DFT results

Formula & Case & Theory & Interatomic distance r(Si-N) for the bond to the departing group [Å] \\
\hline
second intermediate in the aqueous cleavage of the Si-N bond of Si(NH2)2F-NHSiH3 (a cluster model of silicon nitride) by HF with H3PO4 & 3 further explicit waters, etchant at 1 mol/L, its parts already together, associative path; at this point: adduct & B3LYP-D4/C-PCM & 1.699 \\